DFT results

Calculations on TiZr2 [Cmcm] with r2SCAN yield a volume per atom of 21.4 A^3/atom.

With r2SCAN+rVV10, we obtain for Al2LaBa2As4 [C2/m] a formation energy of -1.17 eV atom⁻¹.

Calculations on bismuth cuprate [I4/mmm] with r2SCAN shifted to the HSE06 gap yield a RI (long-wavelength limit) of 2.64, an electronic dielectric constant of 6.95, a RI at 589 nm of 3.11, an optical anisotropy Δn in the long-wavelength limit of 0.374, a birefringence value (Δn) at λ = 589 nm of 0.874 and a photon energy hν at the 1 per micron onset of direct absorption of 2.12 eV.

Calculations on AuCuPd2Ti [P21/m] with r2SCAN yield an imaginary dielectric function ε2 (interband only) at 3 eV of 26 and an imaginary dielectric function ε2 (interband only) at 5 eV of 5.9.

With r2SCAN + spin-orbit coupling, we obtain for Ag3KCs2As2 [R-3m] a valence-band spin splitting of 0.00 meV, a linear-in-k valence-band spin-splitting parameter of 0.00 eV Å, a spin splitting of the conduction band of 0.00 meV and a conduction band spin splitting parameter αc of 0.00 eV Å.

With r2SCAN, we obtain for AgCu4As3O12 [C2/c] a compression modulus of 90 GPa.

Calculations on VRbOCl4 [C2] with r2SCAN+rVV10 yield a hole effective mass at 7 degrees from the crystallographic c direction of 1.7 m₀, a valence-band hole effective mass at an angle of 7° to the reciprocal axis a* of 6.7 m₀ and a hole eff. mass (b direction) of 16 m₀.

With r2SCAN, we obtain for PdCaSr2 [Cmcm] a Drude plasma frequency of 2.19 eV, a Fermi velocity vF (rms) of 3.77 ×10⁵ m/s, a ρ·λ of 41.9 ×10⁻¹⁶ Ω m², a ħω_p,min of 1.69 eV, an ωp,max of 2.54 eV and a ρ0λ along the best axis of 33.6 ×10⁻¹⁶ Ω m².

Calculations on Al5IrCo4 [P4/mmm] with r2SCAN yield a Fermi-level DOS including spin-orbit effects of 0.24 per eV per atom and a cohesive energy per atom with spin-orbit coupling (SOC) of 4.92 eV atom⁻¹.

Calculations on Mn4La3Si4 [I-43m] with r2SCAN yield a mean Bader charge on lanthanum atoms of 1.41 e, a mean Bader charge on manganese atoms of 0.26 e and a mean Bader charge on silicon atoms of -1.32 e.

With r2SCAN+rVV10 shifted to the HSE06 gap, we obtain for RbSiS3 [P-1] a n(589 nm) at 6° from c of 2.04, a n(589 nm) at 22° from the b axis of 2.20 and a refractive index n at 48° from [100] (λ = 589 nm) of 2.50.

Calculations on agricolaite (K4UO11C3) with r2SCAN yield a C 2p orbital occupancy per atom of 1.4, a normalized first moment of the occupied C 2p projected density of states about the VBM of -5.32 eV, an O 2p orbital occupancy per atom of 4.7 and a normalized first moment of the occupied O 2p projected density of states about the VBM of -2.47 eV.

With r2SCAN shifted to the HSE06 gap + spin-orbit coupling, we obtain for Pb3Rb2Cl8 [C2/m] a RI (long-wavelength limit) of 1.82, an electronic dielectric constant of 3.31, a RI at 589 nm of 1.88, an optical anisotropy Δn in the long-wavelength limit of 0.026, a birefringence value (Δn) at λ = 589 nm of 0.031 and an Abbe number Vd of 19.

Calculations on Pb2SbI [R-3m] with r2SCAN+rVV10 yield an EFG tensor eigenvalue Vzz for I of 8.13 ×10²¹ V/m², an asymmetry parameter of the electric field gradient at I of 0.00, an I quadrupolar coupling magnitude of 135 MHz and a highest I NQR frequency of 40.6 MHz.

Calculations on Rh2BaAsP [Cmcm] with r2SCAN yield an average interband contribution to Im(ε) in the 800–2500 nm range of 28.

Calculations on Fe2Ba2OS2F2 [I4/mmm] with r2SCAN yield an average spin moment per Fe atom including induced moments of 4 μ_B.

Calculations on VCr2MnTe6 [R3] with r2SCAN+rVV10 yield an EFG tensor eigenvalue Vzz for Mn of 0.34 ×10²¹ V/m², an asymmetry parameter of the electric field gradient at Mn of 0.00, a Mn quadrupolar coupling magnitude of 2.67 MHz, a highest Mn NQR frequency of 0.802 MHz, an EFG tensor eigenvalue Vzz for V of 0.88 ×10²¹ V/m² and an asymmetry parameter of the electric field gradient at V of 0.00.

Calculations on Ti3IrAl2C [Fd-3m] with r2SCAN yield an average Bader volume of Ti of 10.3 Å³, an average Bader volume of Ir of 32.5 Å³, an average Bader volume of Al of 9.4 Å³ and an average Bader volume of C of 14.4 Å³.

With r2SCAN+U shifted to the HSE06 gap, we obtain for tetratitanium heptaoxide [C2/m] a calculated optical absorption onset relative to Eg of 0.14 eV, a photon energy hν at the 10 per micron onset of direct absorption of 4.12 eV, a direct optical absorption coefficient α at λ = 589 nm of 0.00 per μm and an ideal solar conversion efficiency of a 0.5 micron thick PV cell without phonon-assisted absorption of 14.3 %.

With r2SCAN, we obtain for Pt2RhBa6 [Pnnm] a C44 of 10.2 GPa, a C55 of 8.4 GPa and a C66 of 6.7 GPa.

Calculations on MnSrKCl5 [C2/c] with r2SCAN+U+rVV10 yield a ΔE_hull of 91 meV atom⁻¹ and a D_calc of 2.39 g/cm3.

With r2SCAN+rVV10, we obtain for PbTl2Rb2Br6 [C2/m] an average Bader volume of Rb of 28.8 Å³, an average Bader volume of Tl of 33.6 Å³, an average Bader volume of Pb of 25.5 Å³ and an average Bader volume of Br of 42.2 Å³.

With r2SCAN+rVV10, we obtain for SnLaOSe2 [P4/nmm] a mean Bader charge on lanthanum atoms of 2.04 e, a mean Bader charge on tin atoms of 1.10 e, a mean Bader charge on oxygen atoms of -1.33 e and a mean Bader charge on selenium atoms of -0.90 e.

Calculations on HoCo12B6 [R-3m] with r2SCAN yield a volume per atom of 9.7 A^3/atom.

Calculations on HfMg15 [P-6m2] with r2SCAN yield a shortest Mg–Hf bond length of 3.10 Å and a Mg–Mg nearest-neighbor distance of 3.12 Å.

With r2SCAN+rVV10, we obtain for Bi5La9O5 [P4/n] a mean Bader charge on lanthanum atoms of 1.71 e, a mean Bader charge on bismuth atoms of -1.69 e and a mean Bader charge on oxygen atoms of -1.40 e.

With r2SCAN, we obtain for Ir5Co4 [Immm] a Drude plasma frequency of 4.35 eV, a Fermi velocity vF (rms) of 3.02 ×10⁵ m/s, a ρ·λ of 9.10 ×10⁻¹⁶ Ω m², a ħω_p,min of 3.21 eV, an ωp,max of 5.69 eV and a ρ0λ along the best axis of 5.76 ×10⁻¹⁶ Ω m².

With HSE06, we obtain for Zn2Ag2KCl7 [R32] a calculated bandgap of 4.61 eV.

With r2SCAN, we obtain for Al2PdRhLa [P4/nmm] a La 5d orbital occupancy per atom of 2.0, a DOS-weighted average of E − EF over occupied La 5d states of -2.55 eV, a La 4f orbital occupancy per atom of 0.2, a DOS-weighted average of E − EF over occupied La 4f states of -1.98 eV, a Pd 4d orbital occupancy per atom of 9.3 and a DOS-weighted average of E − EF over occupied Pd 4d states of -3.70 eV.

With r2SCAN+rVV10, we obtain for AgTlRbCl3 [P21/m] an EFG tensor eigenvalue Vzz for Ag of -3.44 ×10²¹ V/m² and an asymmetry parameter of the electric field gradient at Ag of 0.38.

With r2SCAN+U shifted to the HSE06 gap, we obtain for NiLi2Cs2F6 [C2/m] a photon energy hν at the 1 per micron onset of direct absorption of 7.03 eV, a calculated optical absorption onset relative to Eg of 1.14 eV, a photon energy hν at the 10 per micron onset of direct absorption of 8.15 eV, a direct optical absorption coefficient α at λ = 589 nm of 0.00 per μm and an ideal solar conversion efficiency of a 0.5 micron thick PV cell without phonon-assisted absorption of 0.0 %.

Calculations on C12H14Cl2N2OS [P-1] with r2SCAN+rVV10 yield a ΔE_hull of 233 meV atom⁻¹, a crystal binding energy relative to isolated atoms of 4.65 eV atom⁻¹ and a D_calc of 1.51 g/cm3.